According to DFT (PBEsol), pyrite-type ruthenium disulfide (space group No. 205) (at p = 6 GPa) (remark: without LO-TO splitting) has a highest zone-center phonon of 458 cm-1.